DFT results

Ru(0001), with a full layer of H in fcc hollows, C atom (in C12H31MoN4, which has no bond to the surface; bonded to N and 3 C; one of 2 alike) of reacted Mo(NtBu)2(NMe2)2 (turned into C12H31MoN4 (with H from the slab, with no bond to the surface)), coverage 0.63 per nm² | r2SCAN+rVV10 (remark: other products may be lower) | bond length C-N: 1.45 Å | bond length C-C: 1.53 Å | height above the adsorbate-free surface's top heavy atom: 4.7 Å
β-Si3N4 (0001) facet functionalized with NH2 at 6.0/nm² and NH at 6.0/nm², C atom (in C8H20N3W; bonded to N and 3 C; one of 2 alike) of the adsorbed product of the step N-W(NtBu)2(NMe2)* + NH3 → N-W(NtBu)2(NH2)* + HNMe2 (earlier: W(NtBu)2(NMe2)2 binds at N-H and loses NMe2 as HNMe2), coverage 0.67 per nm² | r2SCAN+rVV10 (remark: the product may have lower forms) | bond length C-N: 1.45 Å | shortest bond length C-C: 1.53 Å | longest bond length C-C: 1.54 Å | height above the adsorbate-free surface's top heavy atom: 3.4 Å